Simulation summary

formula, case, method, remark, Bader charge on O in the ground state [e], Bader charge of O with the core hole (hole charge included) [e]
"hydroxylated monoclinic HfO2(001), with 7.6 bridging OH per nm²", "surface O atom (bonded to 2 Hf, and to Mo of the adsorbate; 0.3 Å below the adsorbate-free surface's top heavy atom) beside intact adsorbed MoO2Cl2, coverage 0.95 per nm²", r²SCAN on r²SCAN+rVV10 geometries, -, -1.19, -0.76
"α-Al₂O₃(11̄02) after hydroxylation, with 4.1 OH/nm² in terminal and 4.1 OH/nm² in bridging positions", "surface O atom (bonded to 2 Al, and to C of the adsorbate; 1.3 Å below the adsorbate-free surface's top heavy atom) beside intact adsorbed acetic acid, coverage 0.82 × 10¹⁴ cm⁻²", r²SCAN on r²SCAN+rVV10 geometries, a bond of the surface opens, -1.42, -0.83